Simulation summary

bare tungsten(110), reaction MoOF4 → MoOF3* + F*, slab cell with a surface area of 1.13 nm² by r2SCAN+rVV10 (remark: other bonds change too) → d_TS(Mo–F) of the bond cleaved in the reaction 2.06 angstrom, lower bound on ν_imag of the transition state 65 cm-1
Mo(110) + 8.0 F nm⁻² (terrace), etch step *MoOF + *F → MoOF2(g) (the Mo is an adatom, and takes F from the terrace), A = 1.12 nm² per surface cell by r2SCAN+rVV10 (remark: other bonds change too) → molybdenum-fluorine distance in the transition-state geometry, for the bond that forms 2.50 angstrom, Mo-F distance at the transition state, a bond that the reaction breaks, shorter of two 2.75 angstrom, Mo–F distance at the saddle point, longer of two bonds broken by the reaction 3.47 angstrom, ν_imag of the transition state (lower bound) 222 cm-1
clean (111) surface of Rh, reaction MoF6 → MoF5* + F* (dissociative adsorption), lateral cell area of 0.99 nm² by r2SCAN+rVV10 (remark: r2SCAN+rVV10's magnetism here may be an artefact) → TS bond length of the Mo–F bond that is cleaved 2.61 angstrom, lower bound on the magnitude of the imaginary frequency at the transition state 82 cm-1
amorphous SiO2 slab terminated by 4.1 F per nm², reaction Mo(CO)6 → Mo(CO)5* + CO, slab cell with a surface area of 1.45 nm² by r2SCAN+rVV10 (remark: one patch of a glass that a learned potential made; the saddle may be that of another motion; the slab has a lower form) → Mo–F separation at the saddle point for the bond that forms 2.81 angstrom, d_TS(Mo–C) of the bond cleaved in the reaction 3.42 angstrom, lower bound on ν_imag of the transition state 50 cm-1, ΔZPE‡ relative to the separated reactants -0.04 eV